Calculated properties

crystal & symmetry & method & Θ$_D$ (elastic) [K] \\
\hline
monoclinic Ag$_3$S$_2$SbTe$_2$ & No. 5 & PBEsol & 152.6 \\